{"formula": "argutite (GeO2)", "case": "arsenic substituting for germanium neighboring nitrogen substituting for oxygen, charge +1, spin 1/2, about Cs symmetry, nucleus: Ge with 5 O at 1.86 to 1.88 Å and 1 N at 1.97 Å, 1.97 Å from the atom with the most spin", "xc": "r2SCAN on HSE06 geometries", "CQ(⁷³Ge) [MHz]": -10.6, "spin-up minus spin-down electron count in the atom's Voronoi cell [electrons]": -0.009}